Calculated properties

AMSET without the carriers' screening of phonons (r2SCAN's bands fitted to HSE06's, with spin-orbit coupling) run on NbTlSe3 in No. 19, temperature: 600, bands: hse06, carriers: electrons, doping: 19 finished: mobility of electrons at 600 K by AMSET = 5 cm²/(V s), mobility of electrons at 600 K by AMSET along the second-best axis = 2 cm²/(V s), share of polar phonons in the pure crystal's scattering of electrons at 600 K = 96 %, rate at which polar phonons scatter electrons in the pure crystal at 600 K = 299.0 per ps, mobility with 10¹⁹ electrons per cm³ at 600 K by AMSET = 5 cm²/(V s), conductivity with 10¹⁹ electrons per cm³ at 600 K by AMSET = 9 S/cm
r2SCAN+rVV10 run on Ga2InP3 in No. 44, temperature: 300 finished: lattice thermal conductivity along c at 300 K by the Boltzmann equation in r2SCAN = 47.38 W/(m K)
r2SCAN meta-GGA run on WPtBe4 in F-43m finished: formation energy = -0.16 eV/atom
HSE06 hybrid DFT run on TlGeTaO5 in No. 33 finished: calculated least direct gap = 4.99 eV, calculated band gap with spin-orbit coupling = 4.87 eV